First-principles data

Crystal, System, Theory, Remark, Thermochemical threshold at 0 K [eV]
the gas-phase dissociative electron attachment e⁻ + BCl2(OEt) → BCl2 + OEt⁻, -, CCSD(T)//ωB97X-D3(BJ), not checked against measurements, 4.21
Sn(SiH₃)⁺ + SiH₃ + 2e⁻ channel in electron ionization of gas-phase Sn(SiH₃)₂, -, r²SCAN-D4//ωB97X-D3(BJ), not checked against measurements, 9.35
gas-phase dissociative ionization e⁻ + Ti(MeCp)Br3 → TiBr3⁺ + MeCp + 2 e⁻, -, r²SCAN-D4//ωB97X-D3(BJ), not checked against measurements, 11.60
gas-phase dissociative ionization e⁻ + GeCl(OMe) → GeCl⁺ + OCH3 + 2 e⁻, -, PBE0-D3(BJ)//ωB97X-D3(BJ), not checked against measurements, 11.17
the gas-phase dissociative ionization e⁻ + MoCl(CO)5 → Mo(CO)5⁺ + Cl + 2 e⁻, -, B2GP-PLYP-D3(BJ)//ωB97X-D3(BJ), not checked against measurements, 10.88
gas-phase dissociative ionization e⁻ + Hf(NEt2)2 → Hf(NEt2) + NEt2⁺ (rearranged) + 2 e⁻, -, B2GP-PLYP-D3(BJ)//ωB97X-D3(BJ), not checked against measurements, 8.98
gas-phase dissociative ionization e⁻ + GeMe2(OMe) → GeMe(OMe) + CH3⁺ + 2 e⁻, -, ωB97M-V//ωB97X-D3(BJ), not checked against measurements, 11.22
gas-phase electron-impact dissociative ionization e + GeClI → GeCl⁺ + I + 2e, -, PBE0-D3(BJ)//ωB97X-D3(BJ), not checked against measurements, 10.25
the gas-phase ion-pair formation e⁻ + Si(NH2) → Si⁺ + NH2⁻ + e⁻, -, B2GP-PLYP-D3(BJ)//ωB97X-D3(BJ), not checked against measurements, 11.69
gas-phase negative ion formation via e⁻ + RuOBr₄ → RuOBr₃⁻ + Br, -, r²SCAN-D4//ωB97X-D3(BJ), not checked against measurements, -2.12
HOPHO₂⁺ (rearranged) + H + 2e⁻ channel in the electron ionization of gas-phase H₃PO₃, parent molecule: phosphonic acid, ωB97M-V//ωB97X-D3(BJ), not checked against measurements, 11.94
gas-phase electron-impact dissociative ionization e + CrBr₂ → CrBr⁺ + Br + 2e, -, ωB97M-V//ωB97X-D3(BJ), not checked against measurements, 11.25